| formula | symmetry | case | method | remark | result |
|---|---|---|---|---|---|
| orthorhombic GeNi2Si | Pmm2, orthorhombic | (110) slab, film thickness 9.1 Å | DFT-PBEsol | doubtful: it includes the strain energy of another functional's geometry | surface energy 1.03 J/m2 |
| hexagonal Ge3O9Sb2 | P63/m, hexagonal | isolated sheet, layer count 2 | rev-vdW-DF2 | - | cleavage energy 0.68 J/m2 |
| orthorhombic N2TiZr | Pmmn, orthorhombic | - | WC | - | density of states within about 0.2 eV of the Fermi level 0.374 states/eV per atom |
| cubic rubidium silicofluoride | Fm-3m, cubic | (110) slab, film thickness 9.2 Å | DFT (r2SCAN) | - | electron affinity 0.89 eV |
| monoclinic AlAs4Ga3 | Cm, monoclinic | substitutional Cd impurity at the Al site (site 1 of 2), substitution level 1/4 | DFT (LDA) | doubtful: it includes the strain energy of another functional's geometry | substitution energy 1.48 eV |
| tetragonal AsLiN4NaP | I-4, tetragonal | neutral interstitial O atom, vs. pure elements, 32 atoms/cell | r2SCAN+D4 | - | defect formation energy 0.92 eV |
| monoclinic Co2FePd2 | C2/m, monoclinic | - | PET-OMat-S (machine-learned potential) | - | energy of formation 0.02 eV/atom |
| orthorhombic zinc monoantimonide | Pbca, orthorhombic | (001) slab, film thickness 8.1 Å | DFT (r2SCAN) | - | electron affinity 4.03 eV |
| Na2Au | I4/mcm | (101) surface, 10.9 Å film | vdW-DF-cx | - | density of states within about 0.2 eV of the Fermi level 0.298 states/eV per atom |
| orthorhombic NiPtSi2 | Pmn21, orthorhombic | (010) slab, film thickness 10.8 Å | WC | - | surface energy 2.11 J/m2 |
| B1 sodium bromide | - | (110) slab, film thickness 10.5 Å | DFT (LDA) | - | ionization energy 6.05 eV |
| calcite-type cobaltous carbonate | - | substitutional Fe impurity at the Co site, substitution level 1/8 | DFT-PBE | - | substitution energy -0.39 eV |